r2SCAN+rVV10 with HSE06 band edges run on tetragonal Bi2O2Se(112) on top of orthorhombic KCuO2(010) finished: band offset VBM(Bi2O2Se) − VBM(KCuO2) = 1.39 eV, band offset CBM(Bi2O2Se) − CBM(KCuO2) = -0.606 eV
r2SCAN+rVV10 with HSE06 band edges run on cubic InSb(100) on top of cubic Xe(100) finished: band offset VBM(InSb) − VBM(Xe) = 3.58 eV, band offset CBM(InSb) − CBM(Xe) = -3.30 eV
r2SCAN+rVV10 with HSE06 band edges run on orthorhombic HfGeTe4(010) on top of cubic Rb2S(110) finished: band offset VBM(HfGeTe4) − VBM(Rb2S) = 1.11 eV, band offset CBM(HfGeTe4) − CBM(Rb2S) = -1.20 eV
r2SCAN+rVV10 with HSE06 band edges run on Imma MgB7(011) on F-43m InAs(110) finished: band offset VBM(MgB7) − VBM(InAs) = 0.0211 eV, band offset CBM(MgB7) − CBM(InAs) = 1.88 eV
r2SCAN+rVV10 with HSE06 band edges run on Ruddlesden-Popper Ca3Ti2O7(100) on top of cubic GaAs(100) finished: band offset VBM(Ca3Ti2O7) − VBM(GaAs) = -3.19 eV, band offset CBM(Ca3Ti2O7) − CBM(GaAs) = -0.464 eV
r2SCAN+rVV10 with HSE06 band edges run on rhombohedral Sb2Te3(0001) on top of orthorhombic Cu2CdGeS4(010) finished: band offset VBM(Sb2Te3) − VBM(Cu2CdGeS4) = 1.00 eV, band offset CBM(Sb2Te3) − CBM(Cu2CdGeS4) = -0.485 eV
r2SCAN+rVV10 with HSE06 band edges run on trigonal Se(10-10) on top of monoclinic MnPS3(001) finished: band offset VBM(Se) − VBM(MnPS3) = 1.29 eV, band offset CBM(Se) − CBM(MnPS3) = -0.120 eV
r2SCAN+rVV10 with HSE06 band edges run on orthorhombic Al4CO4(110) on top of orthorhombic Ag2SO4(001) finished: band offset VBM(Al4CO4) − VBM(Ag2SO4) = -0.125 eV, band offset CBM(Al4CO4) − CBM(Ag2SO4) = 1.92 eV
r2SCAN+rVV10 with HSE06 band edges run on orthorhombic SrGd2O4(001) on top of tetragonal BaTiO3(110) (remark: 4f levels left out) finished: band offset VBM(SrGd2O4) − VBM(BaTiO3) = 0.105 eV, band offset CBM(SrGd2O4) − CBM(BaTiO3) = 1.91 eV
r2SCAN+rVV10 with HSE06 band edges run on tetragonal BaTiO3(110) on top of monoclinic Cu2SiSe3(010) finished: band offset VBM(BaTiO3) − VBM(Cu2SiSe3) = -2.83 eV, band offset CBM(BaTiO3) − CBM(Cu2SiSe3) = -0.964 eV
r2SCAN+rVV10 with HSE06 band edges run on hexagonal GaN(11-20) on top of monoclinic BiO2(100) finished: band offset VBM(GaN) − VBM(BiO2) = 1.29 eV, band offset CBM(GaN) − CBM(BiO2) = 2.18 eV
r2SCAN+rVV10 with HSE06 band edges run on trigonal SnSe2(0001) on top of orthorhombic KCuO2(010) finished: band offset VBM(SnSe2) − VBM(KCuO2) = 0.277 eV, band offset CBM(SnSe2) − CBM(KCuO2) = -1.40 eV
r2SCAN+rVV10 with HSE06 band edges run on orthorhombic PbCl2(101) on top of TiO2(100) (P4_2/mnm) finished: band offset VBM(PbCl2) − VBM(TiO2) = 0.510 eV, band offset CBM(PbCl2) − CBM(TiO2) = 1.39 eV
r2SCAN+rVV10 with HSE06 band edges run on Pm-3m Sr3BiN(100) on P21/c TaON(100) finished: band offset VBM(Sr3BiN) − VBM(TaON) = 1.87 eV, band offset CBM(Sr3BiN) − CBM(TaON) = -0.480 eV
r2SCAN+rVV10 with HSE06 band edges run on cubic BAs(110) on top of tetragonal CuAlS2(101) finished: band offset VBM(BAs) − VBM(CuAlS2) = 0.859 eV, band offset CBM(BAs) − CBM(CuAlS2) = -0.522 eV
r2SCAN+rVV10 with HSE06 band edges run on C2/m As2Te3(201) on P-4m2 AlInAs2(100) [zincblende (110)] finished: band offset VBM(As2Te3) − VBM(AlInAs2) = 0.118 eV, band offset CBM(As2Te3) − CBM(AlInAs2) = -0.615 eV